Simulation summary

1. Ta3SnC (space group Cmcm), (001) surface: r2SCAN surface energy σ 2.11 J m⁻²
2. Hf15PtC8N8 (space group P1, No. 1), (010) facet: r2SCAN surface energy σ 1.88 J m⁻²
3. kesterite-type copper zinc tin selenide, (110) facet: r2SCAN surface energy σ 0.47 J m⁻²
4. PdGa15Ge4Sb8Te4 (space group Cm, No. 8), (010) facet: r2SCAN+rVV10 surface energy σ 0.70 J m⁻²